Calculated properties

Q: What does r²SCAN give for CrPt6Au [No. 123] (AFM stacking of FM (001) layers)?
A: The a is 3.936 angstrom, the lattice parameter c is 7.913 angstrom, the crystallographic density D_x is 19.23 g/cm^3 and the average nearest-neighbor distance is 2.742 angstrom.

Q: What does r²SCAN give for PbCdSnTe3 [No. 156] (biaxially strained by +2.4% in the (0001) plane)?
A: The a is 4.593 angstrom, the lattice parameter c is 10.64 angstrom, the crystallographic density D_x is 7.014 g/cm^3, the average nearest-neighbor distance is 3.159 angstrom, the minimum distance from Pb to its nearest neighbors is 3.252 angstrom and the maximum distance from Pb to its first-shell neighbors is 3.287 angstrom.

When unstrained HfO2 (phase not stated) is measured, the density is 10.2 g/cm³.
Task: estimate the HSE result for HfO2 [No. 60] (+0.75% [001] uniaxial strain).
Answer: a 4.854 angstrom, b lattice parameter 5.715 angstrom, lattice parameter c 5.245 angstrom, crystallographic density D_x 9.609 g/cm^3, average nearest-neighbor distance 2.034 angstrom and minimum distance from Hf to its nearest neighbors 2.034 angstrom

Task: estimate the r²SCAN result for ordered ScSbSe1.5Te1.5 [No. 6] (P = 4 GPa).
Answer: a 6.892 angstrom, b lattice parameter 3.977 angstrom, lattice parameter c 9.894 angstrom, crystallographic density D_x 6.019 g/cm^3 and average nearest-neighbor distance 2.731 angstrom